Computed values

We ran LAK ΔSCF on r²SCAN geometries on the nearest metal to an H on metal at an O vacancy holding one H (charge +1) in amorphous indium gallium zinc oxide with an atomic ratio of In:Ga:Zn = 5:1:6 (remark: not checked against measurements; a learned potential made the glass) and found that its intersite spread in the chemical shift of the Ga 2p photoelectron binding energy (1σ, restricted to the 6 sites where that atom is Ga) is 0.22 eV.
When the nearest metal to an H on metal at an O vacancy holding one H (charge +1) in amorphous Ga2O3 is calculated with LAK ΔSCF on r²SCAN geometries (remark: not checked against measurements; a learned potential made the glass; some sites include a lasting rearrangement of the glass), the intersite spread in the chemical shift of the Ga 2p photoelectron binding energy (1σ, restricted to the 24 sites where that atom is Ga) is 0.23 eV.
When the metal atom (of those within 4 Å) whose 1s level changes most at interstitial H (charge +1) in a-InGaZnO4 at a low density of 5.24 g/cm³ is calculated with r²SCAN ΔSCF (remark: not checked against measurements; a learned potential made the glass; some sites aren't minima in HSE06; some sites include a lasting rearrangement of the glass), the intersite spread in the chemical shift of the Ga 2p photoelectron binding energy (1σ, restricted to the 13 sites where that atom is Ga) is 0.22 eV.